Calculated properties

Q: What does r2SCAN give for CaTaN2 (space group R-3m)?
A: The width of the transparency window above the lowest plasmon is 0.00 eV, the energy width of the hyperbolic regime is 0.47 eV, the chroma C* is 2, the CIELAB L* is 57, the colour coordinate a* is 2 and the yellowness (b*) is 0.00.

Q: What does r2SCAN give for Li4O2F3 (space group C2/m, #12)?
A: The largest local moment is 0.28 Bohr magnetons, the magnetization is 0.00 T and the ferromagnetic stabilization energy relative to the lowest competing magnetic order is -6 meV per magnetic atom.

Task: estimate the rev-vdW-DF2 result for MgIBr (space group P3m1, #156).
Answer: crystallographic density D_x 4.19 g/cm^3 and E_hull (compound itself excluded from the hull) 22 meV/atom

Q: What does r2SCAN+rVV10, from the optical spectrum give for NiYSb2 (space group P4/nmm, #129)?
A: The plasma frequency of the conduction electrons is 4.28 eV.

Task: estimate the r2SCAN result for TbRb3F6 (space group I4/m, #87) (remark: 4f levels left out).
Answer: calculated energy gap 6.8 eV

Q: What does r2SCAN+rVV10 give for TcLiO2F4 (space group P-421m, #113)?
A: The magnetization M is 0.0 μB/atom.

Q: What does r2SCAN give for Ni11P5 (space group P1)?
A: The average volume per atom is 11 Å³/atom.

Q: What does r2SCAN+rVV10 give for BeSrSi (space group Immm, #71) (remark: the magnetic order is undecided)?
A: The magnetization M is 0.0 μB/atom.